Computed values

Within r2SCAN+rVV10, melt-quenched amorphous tantalum aluminum hafnium oxide (Al/(Ta+Al+Hf) = 0.27, Hf/(Ta+Al+Hf) = 0.08) (remark: a learned potential made the glass; this method failed its lab check; its conductivities tend to be low) is found to have a Allen-Feldman thermal conductivity (100 K) of 0.336 W/(m K), a Allen-Feldman thermal conductivity (150 K) of 0.461 W/(m K), a Allen-Feldman thermal conductivity (200 K) of 0.555 W/(m K), a Allen-Feldman thermal conductivity (250 K) of 0.626 W/(m K), a Allen-Feldman thermal conductivity (400 K) of 0.754 W/(m K) and a Allen-Feldman thermal conductivity (500 K) of 0.798 W/(m K).
amorphous In39Sn38Ga23 oxide was studied in r2SCAN+rVV10 (remark: a learned potential made the glass; this method failed its lab check; its conductivities tend to be low), where its Allen-Feldman thermal conductivity (600 K) equals 0.919 W/(m K).
melt-quenched amorphous niobium titanium oxide (Ti/(Nb+Ti) = 0.47) was studied in r2SCAN+rVV10 (remark: a learned potential made the glass; this method failed its lab check; its conductivities tend to be low), where its Allen-Feldman thermal conductivity (600 K) equals 1.08 W/(m K).
Within r2SCAN+rVV10, melt-quenched amorphous IGTO (In:Ga:Sn = 78:17:5) (remark: a learned potential made the glass; this method failed its lab check; its conductivities tend to be low) is found to have a Allen-Feldman thermal conductivity (100 K) of 0.449 W/(m K), a Allen-Feldman thermal conductivity (150 K) of 0.591 W/(m K), a Allen-Feldman thermal conductivity (200 K) of 0.689 W/(m K), a Allen-Feldman thermal conductivity (250 K) of 0.757 W/(m K), a Allen-Feldman thermal conductivity (400 K) of 0.858 W/(m K) and a Allen-Feldman thermal conductivity (500 K) of 0.888 W/(m K).
melt-quenched amorphous Se-Ge-Te (28 at.% Ge and 23 at.% Te, balance Se) was studied in r2SCAN+rVV10 (remark: a learned potential made the glass; this method failed its lab check; its conductivities tend to be low), where its Allen-Feldman thermal conductivity (600 K) equals 0.137 W/(m K).
melt-quenched amorphous SiC0.067N0.056 (2.272 g/cm3) was studied in r2SCAN+rVV10 (remark: a learned potential made the glass; this method failed its lab check; its conductivities tend to be low), where its Allen-Feldman thermal conductivity (600 K) equals 0.789 W/(m K).
amorphous As49Te30Se21 was studied in r2SCAN+rVV10 (remark: a learned potential made the glass; this method failed its lab check; its conductivities tend to be low), where its Allen-Feldman thermal conductivity (600 K) equals 0.131 W/(m K).
Within r2SCAN+rVV10, amorphous Sb11Ge10Se67Te12 (remark: a learned potential made the glass; this method failed its lab check; its conductivities tend to be low) is found to have a Allen-Feldman thermal conductivity (600 K) of 0.140 W/(m K).
amorphous Al oxynitride with 47% N was studied in r2SCAN+rVV10 (remark: a learned potential made the glass; this method failed its lab check; its conductivities tend to be low), where its Allen-Feldman thermal conductivity (100 K) equals 0.574 W/(m K), its Allen-Feldman thermal conductivity (150 K) equals 0.935 W/(m K), its Allen-Feldman thermal conductivity (200 K) equals 1.21 W/(m K), its Allen-Feldman thermal conductivity (250 K) equals 1.42 W/(m K), its Allen-Feldman thermal conductivity (400 K) equals 1.77 W/(m K) and its Allen-Feldman thermal conductivity (500 K) equals 1.88 W/(m K).
melt-quenched amorphous titanium lanthanum hafnium oxide (La/(Ti+La+Hf) = 0.35, Hf/(Ti+La+Hf) = 0.17) was studied in r2SCAN+rVV10 (remark: a learned potential made the glass; this method failed its lab check; its conductivities tend to be low), where its Allen-Feldman thermal conductivity (600 K) equals 0.965 W/(m K).
Within r2SCAN+rVV10, melt-quenched amorphous lanthanum aluminum barium oxide (Al/(La+Al+Ba) = 0.29, Ba/(La+Al+Ba) = 0.1) (remark: a learned potential made the glass; this method failed its lab check; its conductivities tend to be low) is found to have a Allen-Feldman thermal conductivity (600 K) of 0.773 W/(m K).
Within r2SCAN+rVV10, melt-quenched amorphous Te-As-In (16 at.% As and 8 at.% In, balance Te) (remark: a learned potential made the glass; this method failed its lab check; its conductivities tend to be low) is found to have a Allen-Feldman thermal conductivity (600 K) of 0.128 W/(m K).